First-principles data

r²SCAN predicts that a H interstitial in Pt3InGe5 (Imm2) has a binding energy of an extra hydrogen atom to the host lattice of -0.84 eV, a volume change on inserting one H atom of 7.7 Å³ and a Δμ_tot of the cell upon incorporation of a single H atom of 0.00 μ_B. r2SCAN+U gives a H interstitial in LiMoO2 (R-3m) a binding energy of an extra hydrogen atom to the host lattice of -1.86 eV, a volume change on inserting one H atom of 8.7 Å³ and a Δμ_tot of the cell upon incorporation of a single H atom of 1 μ_B. r²SCAN predicts that a H interstitial in monoclinic HfO2 (P21/c) has a binding energy of an extra hydrogen atom to the host lattice of -2.66 eV, a volume change on inserting one H atom of 0.9 Å³ and a Δμ_tot of the cell upon incorporation of a single H atom of 1 μ_B. r²SCAN gives a H interstitial in Mg6Cu7 (R-3m) a binding energy of an extra hydrogen atom to the host lattice of -0.19 eV, a volume change on inserting one H atom of 5.3 Å³ and a Δμ_tot of the cell upon incorporation of a single H atom of 0.00 μ_B. r²SCAN predicts that a H interstitial in B20 CoSi has a binding energy of an extra hydrogen atom to the host lattice of -1.00 eV, a volume change on inserting one H atom of 2.6 Å³ and a Δμ_tot of the cell upon incorporation of a single H atom of 0.00 μ_B. r²SCAN predicts that interstitial H in CaAu8Al4 (I4/mmm) has a binding energy of an extra hydrogen atom to the host lattice of -0.72 eV, a volume change on inserting one H atom of 3.0 Å³ and a Δμ_tot of the cell upon incorporation of a single H atom of 0.00 μ_B. r²SCAN predicts that interstitial H in HfAs2 (Pnnm) (remark: in a cell of 48 atoms) has a binding energy of an extra hydrogen atom to the host lattice of -0.79 eV and a volume change on inserting one H atom of 2.6 Å³. r²SCAN predicts that a H interstitial in half-Heusler HfCoAs has a binding energy of an extra hydrogen atom to the host lattice of -1.50 eV, a volume change on inserting one H atom of 4.5 Å³ and a Δμ_tot of the cell upon incorporation of a single H atom of 0.96 μ_B. r²SCAN gives a H interstitial in HfCo4Si2 (P42/mnm) a binding energy of an extra hydrogen atom to the host lattice of -0.30 eV, a volume change on inserting one H atom of 1.2 Å³, a Δμ_tot of the cell upon incorporation of a single H atom of -0.54 μ_B and a decrease in total magnetic moment on adding one H atom of 0.54 μ_B. r²SCAN predicts that a H interstitial in CaNi4B (P6/mmm) has a binding energy of an extra hydrogen atom to the host lattice of 0.51 eV, a volume change on inserting one H atom of 2.7 Å³ and a Δμ_tot of the cell upon incorporation of a single H atom of 0.00 μ_B. r²SCAN predicts that a H interstitial in Ga2Ti5N3 (R-3m) has a binding energy of an extra hydrogen atom to the host lattice of -0.27 eV, a volume change on inserting one H atom of 0.5 Å³ and a Δμ_tot of the cell upon incorporation of a single H atom of 0.00 μ_B. r²SCAN predicts that a H interstitial in WCoP (Pnma) has a binding energy of an extra hydrogen atom to the host lattice of -1.24 eV, a volume change on inserting one H atom of 2.9 Å³ and a Δμ_tot of the cell upon incorporation of a single H atom of 0.00 μ_B. r²SCAN predicts that a H interstitial in double perovskite Ba2InTaO6 has a binding energy of an extra hydrogen atom to the host lattice of -3.01 eV, a volume change on inserting one H atom of 6.4 Å³ and a Δμ_tot of the cell upon incorporation of a single H atom of 1 μ_B. r²SCAN gives interstitial H in YSn4 (I4/m) a binding energy of an extra hydrogen atom to the host lattice of -0.33 eV, a volume change on inserting one H atom of 5.8 Å³ and a Δμ_tot of the cell upon incorporation of a single H atom of 0.00 μ_B. r2SCAN+rVV10 gives interstitial H in Mo3As4 (P63/m) a binding energy of an extra hydrogen atom to the host lattice of -0.44 eV, a volume change on inserting one H atom of -0.8 Å³ and a Δμ_tot of the cell upon incorporation of a single H atom of 0.00 μ_B. r²SCAN predicts that a H interstitial in HfCoGa5 (P4/mmm) has a binding energy of an extra hydrogen atom to the host lattice of -0.84 eV, a volume change on inserting one H atom of 3.0 Å³ and a Δμ_tot of the cell upon incorporation of a single H atom of 0.00 μ_B. r²SCAN gives interstitial H in YNiB4 (Pbam) a binding energy of an extra hydrogen atom to the host lattice of -0.97 eV, a volume change on inserting one H atom of 2.4 Å³ and a Δμ_tot of the cell upon incorporation of a single H atom of 0.00 μ_B. r²SCAN gives a H interstitial in Ti2Ge3Si (C2) (remark: in a cell of 12 atoms) a binding energy of an extra hydrogen atom to the host lattice of -0.54 eV and a volume change on inserting one H atom of 2.9 Å³. r²SCAN gives a H interstitial in MnCo2B (Pnma) a binding energy of an extra hydrogen atom to the host lattice of -0.20 eV, a volume change on inserting one H atom of 1.3 Å³, a Δμ_tot of the cell upon incorporation of a single H atom of -0.39 μ_B and a decrease in total magnetic moment on adding one H atom of 0.39 μ_B. r²SCAN gives a H interstitial in Li2YPd2 (P4/mmm) a binding energy of an extra hydrogen atom to the host lattice of 0.36 eV, a volume change on inserting one H atom of 4.3 Å³ and a Δμ_tot of the cell upon incorporation of a single H atom of 0.00 μ_B. r²SCAN predicts that a H interstitial in Os4ZnSi3 (P4/mmm) (remark: in a cell of 16 atoms) has a binding energy of an extra hydrogen atom to the host lattice of -0.89 eV and a volume change on inserting one H atom of 4.8 Å³. r²SCAN gives a H interstitial in Ir5ZnAl3Si (C2/m) (remark: in a cell of 20 atoms) a binding energy of an extra hydrogen atom to the host lattice of -1.05 eV and a volume change on inserting one H atom of 4.4 Å³. r²SCAN predicts that a H interstitial in ScW2B4 (Immm) (remark: in a cell of 28 atoms) has a binding energy of an extra hydrogen atom to the host lattice of -1.51 eV and a volume change on inserting one H atom of 2.9 Å³. r²SCAN predicts that a H interstitial in Mn2Rh3Bi (P4/nmm) has a binding energy of an extra hydrogen atom to the host lattice of -0.31 eV, a volume change on inserting one H atom of 4.8 Å³, a Δμ_tot of the cell upon incorporation of a single H atom of 0.80 μ_B and a decrease in total magnetic moment on adding one H atom of -0.80 μ_B.